Simulation summary

formula; symmetry; system; functional; valence band maximum below the vacuum level [eV]
monoclinic indium(III) bromide; No. 12; ultrathin sheet, 3-layer slab; rev-vdW-DF2; 7.3
K2Li2ThS4; C2/m; (010) surface, 6.2 Å film; HISS; 3.9
triclinic Cd1 Hg2 O6 Se1; No. 2; (100) facet, thickness t = 11.9 Å; r2SCAN meta-GGA; 7.2
tetragonal Cu1 Ge2 O7 Sr2; No. 113; (100) facet, thickness t = 12.4 Å; HSE06 hybrid DFT; 6.0
strontium tellurate; -; film, in (100) orientation,, ~8 Å thick; HSE06 hybrid DFT; 7.7
Bi2Sb2STe5; P2/m; sheet, 2 layers; r²SCAN+D3(BJ); 5.1
orthorhombic K1 Se3 Tl1; No. 36; (110) facet, thickness t = 6.0 Å; r2SCAN meta-GGA; 4.5
tetragonal Hg2 Te5 Zn3; No. 119; (100) facet, thickness t = 6.6 Å; r2SCAN meta-GGA; 5.1
KLiS; P4/nmm; (100) surface, 8.5 Å film; HSE06 hybrid DFT; 4.5
orthorhombic magnesium orthogermanate; No. 70; (001) facet, thickness t = 8.1 Å; HISS; 8.4
Cd1 Mg1 O6 Zn4; -; film, in (100) orientation,, ~13 Å thick ({001} of the parent tetragonal lattice); GGA-PBEsol; 5.5
rock-salt lead polonide; -; (001) facet, thickness t = 13.1 Å; LAK; 4.5